Calculated properties

formula, symmetry, case, method, remark, magnetic moment per atom [μB per atom]
Fe6Co2N, -, "(101) film, about 8 Å thick (on the ordered crystal's own axes), with Mn for the outermost Co", DFT (PBEsol), -, 2.06
MnAlSi, P4/nmm, "(001) surface, 11.4 Å film", DFT (LDA), -, 0.62
Fe₆Sn, "C2/m, No. 12", -, DFT (r2SCAN), -, 2.23
FeRhNi₂, "I4/mmm, No. 139", -, hybrid DFT (HSE06), -, 1.41
ZrTiAg, -, "film with its surfaces parallel to the (101) planes, roughly 10 Å in thickness, outermost Ag sites occupied by Zn", DFT (r2SCAN), -, 0.14
MnNb2S6, C2/m, -, hybrid DFT (HSE06), not the ground state, 0.33
Pd₄CoCu₃O₈, "R3̄m, No. 166", -, DFT (PBEsol), -, 0.06
Fe2Co3Pt4, C2/m, "(001) surface, 15.0 Å film", DFT (PBEsol), -, 1.43
RbMnVBr6, P312, "(11-20) surface, 6.7 Å film", vdW-DF-cx, -, 0.78
EuCdPb (112̄0), "P6₃mc, No. 186", 7.5 Å thick film, HSEsol, -, 2.35
VPt₃S₂Se₆, "Pm, No. 6", -, HSE12s, -, 0.14
CsReCl₆ (112̄0), "R3̄, No. 148", 4.7 Å thick film, DFT (r2SCAN), -, 0.25
Fe2CoNi, R3m, "(11-20) surface, 3.7 Å film", DFT (r2SCAN), -, 2.21
KY₂MnO₅, "Immm, No. 71", -, DFT (PBEsol), -, 0.44
Li₂EuGeS₄, "I4̄2m, No. 121", -, hybrid DFT (HSE06), -, 0.88
SrMnZrN₃, -, "film with its surfaces parallel to the (110) planes, thickness t ≈ 9 Å (ordered-cell indices), Pb substitution at the outermost Sr sites", DFT (PBEsol), doubtful, 0.17
La₃Co₃Sb (0001), "P6₃/m, No. 176", 10.6 Å thick film, N12, -, 0.00
Mn2ZrGe2, I4/mmm, "(100) surface, 7.5 Å film", r²SCAN+rVV10, -, 1.50
LaFe₂Si (112̄0), "R3m, No. 160", 3.9 Å thick film, DFT (r2SCAN), -, 1.24
WFePt₂, "P4/mmm, No. 123", -, MS-PBEl, -, 0.85
GdAu₂Si₂ (1 0 0), "I4/mmm, No. 139", 6.3 Å thick film, hybrid DFT (HSE06), -, 1.50
double perovskite MgLa₂RhO₆ (0 1 0), -, 11.2 Å thick film, SOGGA, -, 0.10
Sc₂FePt (1 1 0), "P4/mmm, No. 123", 9.0 Å thick film, PBEsol+SOC, -, 0.42
Nd₂CN₂O₂ (101̄1), "P3̄m1, No. 164", 6.2 Å thick film, DFT (PBEsol), -, 0.86
Co8Si, I4/mmm, -, AM05, -, 1.24
Ir₄CoAl₅, "P4/mmm, No. 123", -, DFT (PBEsol), -, 0.03
MnCr₂B₄, "Immm, No. 71", -, DFT (r2SCAN), -, 0.45
Mn₂FeB₂ (1 0 1), "P4/mbm, No. 127", 5.1 Å thick film, BEEF-vdW, -, 1.12
V₄Co₃Pd₃, "Pm, No. 6", -, DFT (r2SCAN), -, 0.55
AgMnSe₂ (112̄0), "P3̄m1, No. 164", 7.5 Å thick film, r²SCAN+rVV10, -, 1.00
Ag₂Cu₂TeO₆ (0 1 0), "C2/m, No. 12", 8.8 Å thick film, hybrid DFT (HSE06), not the ground state, 0.18
CrPd8, I4/mmm, "(100) surface, 4.1 Å film", DFT (PBEsol), not the ground state, 0.34